DFT results

Formula; Case; Theory; Remark; Result
Hf₀.₅Zr₀.₅O₂:Ge (Pca2₁, Ge on 6.25% of cation sites); (111)-oriented film at 0% biaxial strain, single Hf₁₅Zr₁₅Ge₂O₆₄ special quasirandom structure, lowest unconstrained polarization-switching path found for 32 formula units; HSE06 on r2SCAN+rVV10 geometries; the saddle is unconfirmed; theoretical band gap (at the transition state) 5.8 eV
P21/c Hf₀.₅Zr₀.₅O₂ with 12.5% of the cations replaced by La, charge-balanced by O vacancies at 3.12% site concentration; fully relaxed Hf₁₄Zr₁₄La₄O₆₂ supercell, one special quasi-random structure; HSE06; not checked against measurements; theoretical band gap (counting any defect levels) 5.2 eV
bilayer of α-In2Se3-type In2S3 (fourfold side down) in AbBcA BcCaB stacking; sites labeled bottom to top, uppercase for anions and lowercase for cations; optB86b-vdW; "not checked against measurements; rough, as the gap is nearly or fully closed; a layer's own planes slip at some shifts, so it may keep its form only by symmetry"; theoretical band gap 0.0 eV
tetragonal (P42/nmc) ZrO₂:B with B at a cation-site fraction of 6.25% and compensating V_O at an O-site fraction of 1.56%; fully relaxed Zr₃₀B₂O₆₃ supercell, one special quasi-random structure; HSE06 on r2SCAN+rVV10 geometries; "not checked against measurements; the tetragonal cell is distorted, and is tetragonal only on average"; theoretical band gap (counting any defect levels) 5.4 eV
perovskite cell of 4 SrTiO₃ units with 1 of its strontium atoms replaced by zinc; stress-free, space group Pm; HSE06 on r2SCAN+rVV10 geometries; not checked against measurements; theoretical band gap 3.9 eV
P21/c Hf₀.₅Zr₀.₅O₂ with 6.25% of the cations replaced by Ba, charge-balanced by O vacancies at 3.12% site concentration; epitaxially strained to the (111) plane of the polar phase at +2% biaxial strain, in its own lowest-energy orientation, single Hf₁₅Zr₁₅Ba₂O₆₂ SQS; LDA; not checked against measurements; theoretical band gap (counting any defect levels) 3.8 eV
w-Al₀.₆₇Sc₀.₃₃N:In with In at 2.08% of cation sites; fully relaxed Al₃₁Sc₁₆InN₄₈ supercell, one special quasi-random structure; HSE06 on r2SCAN+rVV10 geometries; this method missed its lab check; theoretical band gap (counting any defect levels) 4.7 eV
tetragonal ZrO₂:Ge (P42/nmc, Ge at 6.25% of cations); epitaxially strained to the (001) plane of the polar phase at -1% biaxial strain, in its own lowest-energy orientation, single Zr₃₀Ge₂O₆₄ SQS; HSE06 on r2SCAN+rVV10 geometries; not checked against measurements; theoretical band gap (counting any defect levels) 5.9 eV
single layer of SnS-type GeSe; with -2% strain applied along zigzag at constant armchair lattice parameter, initialized polar and then relaxed; HSE06 on r2SCAN+rVV10 geometries; not checked against measurements; theoretical band gap 1.7 eV
orthorhombic Pca2₁ HfO₂ with Zr on 50% of cation sites, the dopants ordered in consecutive neighbouring cation planes perpendicular to the polar phase's a axis; mechanically free Hf₁₆Zr₁₆O₆₄ cell, single-domain switching by way of Pbcm, oxygen traversing the cation layers; HSE06 on r2SCAN+rVV10 geometries; -; theoretical band gap (at the transition state) 5.6 eV
wurtzite AlN with Ca on 4.17% of the cation sites and Ti on 4.17% of the cation sites; stress-free, one quasi-random Al44Ca2Ti2N48 cell; HSE06 on r2SCAN+rVV10 geometries; this method missed its lab check; theoretical band gap (counting any defect levels) 4.1 eV
tetragonal (P42/nmc) ZrO2 with La on 6.25% of the cation sites and compensating vacancies on 1.56% of the O sites; clamped to the polar phase's (111) plane at 0% biaxial strain, in its own lowest orientation, one quasi-random Zr30La2O63 cell; HSE06 on r2SCAN+rVV10 geometries; not checked against measurements; theoretical band gap (counting any defect levels) 5.5 eV
zinc blende Al₀.₇₅Sc₀.₂₅N doped with 16.7% La on the cation sites; fully relaxed Al₂₈Sc₁₂La₈N₄₈ supercell, one special quasi-random structure; HSE06 on r2SCAN+rVV10 geometries; this method missed its lab check; theoretical band gap (counting any defect levels) 3.3 eV
tetragonal (P42/nmc) HfO2 with Fe on 6.25% of the cation sites and compensating vacancies on 1.56% of the O sites; stress-free, one quasi-random Hf30Fe2O63 cell; r2SCAN+rVV10; "not checked against measurements; the tetragonal cell is distorted, and is tetragonal only on average"; theoretical band gap (counting any defect levels) 2.2 eV
P21/c Hf₀.₅Zr₀.₅O₂ with 12.5% of the cations replaced by Sc, charge-balanced by O vacancies at 3.12% site concentration; epitaxially strained to the (001) plane of the polar phase at +2% biaxial strain, in its own lowest-energy orientation, single Hf₁₄Zr₁₄Sc₄O₆₂ SQS; r2SCAN; not checked against measurements; theoretical band gap (counting any defect levels) 3.9 eV
tetragonal (P42/nmc) HfO₂:Lu with Lu at a cation-site fraction of 12.5% and compensating V_O at an O-site fraction of 3.12%; fully relaxed Hf₂₈Lu₄O₆₂ supercell, one special quasi-random structure; HSE06; "not checked against measurements; the tetragonal cell is distorted, and is tetragonal only on average"; theoretical band gap (counting any defect levels) 6.0 eV